Calculated properties

formula	system	method	remark	result
gaseous boron tribromide (BBr3)	B atom (bonded to 3 Br), molecule in vacuo	HSE06 ΔSCF on r²SCAN+rVV10 geometries	-	B 1s core-electron binding energy (CEBE) relative to vacuum after calibration to a single measured line 199.30 eV; boron 1s core-electron binding energy shift (ΔCEBE) from B bonded to 3 Cl in gaseous BCl3 -0.68 eV
bare C54-TiSi2(001)	B atom (in B2H6; bonded to 4 H, and to Ti of the surface) of reacted B2H6 (rearranged), coverage 0.64 per nm²	r²SCAN ΔSCF on r²SCAN+rVV10 geometries	its lab check passed, but had no case like this; the thin slab distorts; the surface is metastable, as it has a lower form; other products may be lower	B 1s core-electron binding energy (CEBE) from E_F on a scale anchored to one measured line 189.05 eV
β-Si3N4(0001) with 6.0 NH2 and 6.0 NH per nm²	B atom (bonded to 3 C, and to N of the surface) of intact adsorbed BMe3, coverage 0.67 per nm²	PBEsol ΔSCF on r²SCAN+rVV10 geometries	its lab check passed, but had no case like this	B 1s core-electron binding energy (CEBE) from the adsorbate-free substrate's vacuum level on a scale anchored to one measured line 192.45 eV
α-cristobalite SiO2(101) with 4.9 single silanols per nm²	B atom (bonded to 3 H, and to O of the surface) of intact adsorbed BH3, coverage 0.61 per nm²	PBEsol ΔSCF on r²SCAN+rVV10 geometries	its lab check passed, but had no case like this	B 1s core-electron binding energy (CEBE) from the adsorbate-free substrate's vacuum level on a scale anchored to one measured line 195.07 eV
(2×1)-reconstructed Si(100) surface with one Si–OH and one Si–H per dimer, all Si–OH on the same side of the row	B atom (bonded to 3 Cl, and to O of the surface) of intact adsorbed BCl3, adsorbate coverage of 0.85 per nm²	PBEsol ΔSCF on r²SCAN+rVV10 geometries	its lab check passed, but had no case like this; at best metastable, as a reacted form is lower	B 1s core-electron binding energy (CEBE) from the adsorbate-free substrate's vacuum level on a scale anchored to one measured line 197.61 eV
gaseous trimethoxyborane (B(OMe)3)	B atom (bonded to 3 O), molecule in vacuo	RPBE ΔSCF on r²SCAN+rVV10 geometries	-	B 1s core-electron binding energy (CEBE) relative to vacuum after calibration to a single measured line 197.85 eV; boron 1s core-electron binding energy shift (ΔCEBE) from B bonded to 3 Cl in gaseous BCl3 -2.13 eV
Mo(110) with one threefold-site O atom per two top-layer Mo atoms (2×1 periodicity)	B atom (in BH2; bonded to 2 H, and to O of the surface) of reacted B2H6 (split into B2H5 (on Mo and O) and H (on Mo)), adsorbate coverage of 0.89 per nm²	RPBE ΔSCF on r²SCAN+rVV10 geometries	its lab check passed, but had no case like this; other products may be lower	B 1s core-electron binding energy (CEBE) from E_F on a scale anchored to one measured line 190.08 eV
amorphous HfO2 with a surface OH density of 6.7 nm⁻²	B atom (bonded to 3 F, and to O of the surface) of intact adsorbed BF3, adsorbate coverage of 0.84 per nm²	PBEsol ΔSCF on r²SCAN+rVV10 geometries	its lab check passed, but had no case like this; one small patch, and a learned potential made the glass; a bond of the surface opens	B 1s core-electron binding energy (CEBE) from the adsorbate-free substrate's vacuum level on a scale anchored to one measured line 198.51 eV
bare AlN(10-10)	B atom (in BCl2; bonded to 2 Cl, and to N of the surface) of reacted BCl3 (split into BCl2 (on Al and N) and Cl (on Al)), coverage 1.08 per nm²	PBEsol ΔSCF on r²SCAN+rVV10 geometries	its lab check passed, but had no case like this; other products may be lower; less sure, as electrons probably drifted into a level that the hole pulls down	B 1s core-electron binding energy (CEBE) from the adsorbate-free substrate's vacuum level on a scale anchored to one measured line 197.99 eV
gaseous triisopropoxyborane (B(OiPr)3)	B atom (bonded to 3 O), molecule in vacuo	HSE06 ΔSCF on r²SCAN+rVV10 geometries	-	B 1s core-electron binding energy (CEBE) relative to vacuum after calibration to a single measured line 197.32 eV; boron 1s core-electron binding energy shift (ΔCEBE) from B bonded to 3 Cl in gaseous BCl3 -2.66 eV
bare Co(0001)	B atom (in B2H5; bonded to 3 H and B, and to 3 Co of the surface; one of 2 alike) of reacted B2H6 (split into B2H5 (on Co) and H (on Co)), coverage 1.19 per nm²	PBEsol ΔSCF on r²SCAN+rVV10 geometries	its lab check passed, but had no case like this; other products may be lower	B 1s core-electron binding energy (CEBE) from E_F on a scale anchored to one measured line 188.89 eV
bare NiAl(110)	B atom (in B2H5; bonded to 3 H and B, and to 2 Ni and Al of the surface) of reacted B2H6 (split into B2H5 (on Al and Ni) and H (on Ni)), coverage 1.08 per nm²	RPBE ΔSCF on r²SCAN+rVV10 geometries	its lab check passed, but had no case like this; other products may be lower	B 1s core-electron binding energy (CEBE) from E_F on a scale anchored to one measured line 189.51 eV
amorphous Al2O3 with 7.2 OH per nm²	B atom (bonded to 3 C, and to O of the surface) of intact adsorbed BMe3, coverage 0.90 per nm²	PBEsol ΔSCF on r²SCAN+rVV10 geometries	its lab check passed, but had no case like this; one small patch, and a learned potential made the glass; the surface is metastable, as it has a lower form	B 1s core-electron binding energy (CEBE) from the adsorbate-free substrate's vacuum level on a scale anchored to one measured line 194.04 eV
bare CoSi2(111), ending in a Si-Co-Si trilayer	B atom (in BF2; bonded to 2 F, and to Co of the surface) of reacted BF3 (split into BF2 (on Co) and F (on Si)), coverage 0.91 per nm²	r²SCAN ΔSCF on r²SCAN+rVV10 geometries	its lab check passed, but had no case like this; other products may be lower	B 1s core-electron binding energy (CEBE) from E_F on a scale anchored to one measured line 191.36 eV
O-covered Ir(111) (0.25 ML, fcc sites, 2×2)	B atom (in B2H4; bonded to 2 H and B, and to O and Ir of the surface) of reacted B2H6 (split into B2H4 (on Ir and O) and 2 × H (on Ir)), adsorbate coverage of 0.98 per nm²	RPBE ΔSCF on r²SCAN+rVV10 geometries	its lab check passed, but had no case like this; other products may be lower	B 1s core-electron binding energy (CEBE) from E_F on a scale anchored to one measured line 190.22 eV
clean (110) surface of RuAl	B atom (in B2H4; bonded to 2 H and B, and to 2 Ru of the surface) of reacted B2H6 (split into B2H4 (on Ru) and 2 × H (on Ru)), adsorbate coverage of 1.00 per nm²	PBEsol ΔSCF on r²SCAN+rVV10 geometries	its lab check passed, but had no case like this; other products may be lower	B 1s core-electron binding energy (CEBE) from E_F on a scale anchored to one measured line 189.63 eV